1. hexagonal Rh2Mg (P63/mmc): r2SCAN+rVV10 formation energy -0.27 eV/atom
2. monoclinic Bi3Au4Na2Rb6Sb (Cm): PET-OMat-S+D3(BJ) (machine-learned potential) formation energy -0.35 eV/atom
3. tetragonal RuNb2Ta2 (I4/mmm): r2SCAN+SOC (remark: doubtful: it includes the strain energy of another functional's geometry) formation energy -0.26 eV/atom
4. hexagonal NbTe2 (P-6m2), freestanding sheet, 1 ML: DFT (LDA) (remark: doubtful: it includes the strain energy of another functional's geometry) formation energy -0.36 eV/atom
5. tetragonal SnTi3 (I4/mmm): r2SCAN+D3(BJ) formation energy -0.34 eV/atom
6. monoclinic CoZrScGe2 (C2/m): DFT (r2SCAN) formation energy -0.77 eV/atom
7. InAl4AsSb4 (Imm2): r2SCAN+D3(BJ) (remark: doubtful: it includes the strain energy of another functional's geometry) formation energy -0.27 eV/atom
8. tetragonal Ga4La9 (I4/m): optB88-vdW (remark: doubtful: it includes the strain energy of another functional's geometry) formation energy -0.38 eV/atom